First-principles data

Task: estimate the r2SCAN meta-GGA result for Hf2Pb in I4/mmm, no. 139.
Answer: density of states within about 0.2 eV of the Fermi energy 0.437 states/eV per atom and mean magnitude of the group velocity on the Fermi surface 3.837 10⁵ m/s

Task: estimate the DFT-LDA result for Mo2CP in P63/mmc, no. 194.
Answer: density of states within about 0.2 eV of the Fermi energy 0.719 states/eV per atom

Q: What does r2SCAN meta-GGA give for Al3B2As4Sb in R3m, no. 160?
A: The density of states within about 0.2 eV of the Fermi energy is 0.050 states/eV per atom.

Task: estimate the rSCAN result for CoNiGa2 in P4/mmm, no. 123.
Answer: density of states within about 0.2 eV of the Fermi energy 0.275 states/eV per atom, mean magnitude of the group velocity on the Fermi surface 7.613 10⁵ m/s, spin polarisation of the electronic states near the Fermi level 19.76 % and largest on-site spin moment 1.049 μ_B

Q: What does r2SCAN meta-GGA give for RhCuAl6 in Fm-3m, no. 225 (remark: doubtful)?
A: The density of states within about 0.2 eV of the Fermi energy is 0.370 states/eV per atom.

Task: estimate the TM result for Ni2Co3 in R-3m.
Answer: density of states within about 0.2 eV of the Fermi energy 0.945 states/eV per atom, spin polarisation of the electronic states near the Fermi level -68.64 % and largest on-site spin moment 1.736 μ_B

Task: estimate the r2SCAN meta-GGA result for SbBN2 in P-4m2, no. 115.
Answer: density of states within about 0.2 eV of the Fermi energy 0.518 states/eV per atom and mean magnitude of the group velocity on the Fermi surface 4.299 10⁵ m/s

Task: estimate the r2SCAN meta-GGA result for AlB2-type zirconium boride (shear strain of +1.5% between the [0001] and [1-100] directions).
Answer: density of states within about 0.2 eV of the Fermi energy 0.104 states/eV per atom, orientation-averaged ρλ product 22.43 10⁻¹⁶ Ω m², ΔE vs. the undeformed cell 1.838 meV/atom and shearing stress 3.827 GPa

Q: What does DFT-LDA give for Ba2Zn2As2O in I4/mmm, no. 139?
A: The density of states within about 0.2 eV of the Fermi energy is 0.252 states/eV per atom.

Task: estimate the r2SCAN meta-GGA result for In3AlP3N in Pmm2, no. 25.
Answer: density of states within about 0.2 eV of the Fermi energy 0.023 states/eV per atom

Task: estimate the DFT-LDA result for γ-titanium monoaluminide.
Answer: density of states within about 0.2 eV of the Fermi energy 0.922 states/eV per atom and mean magnitude of the group velocity on the Fermi surface 3.627 10⁵ m/s

Task: estimate the SG4 result for Ca2Zn2SiAl in P-6m2.
Answer: density of states within about 0.2 eV of the Fermi energy 0.470 states/eV per atom

Task: estimate the optB88-vdW result for GaB4N4Sb in Imm2.
Answer: density of states within about 0.2 eV of the Fermi energy 0.129 states/eV per atom

Q: What does r2SCAN meta-GGA give for W2Rh in Fd-3m?
A: The density of states within about 0.2 eV of the Fermi energy is 0.625 states/eV per atom, the polycrystalline shear modulus in the Voigt-Reuss-Hill approximation is 91.33 GPa, the modulus of elasticity (Hill average) is 245.5 GPa, the elastic constant C11 is 366.5 GPa, the elastic constant C12 is 210.3 GPa and the elastic constant C44 is 101.4 GPa.

Task: estimate the HSE06 hybrid DFT result for Ni2Ag5 in C2/m, no. 12.
Answer: density of states within about 0.2 eV of the Fermi energy 0.301 states/eV per atom

Task: estimate the r2SCAN meta-GGA result for ScTi2Al4 in I4/mmm, no. 139.
Answer: density of states within about 0.2 eV of the Fermi energy 0.838 states/eV per atom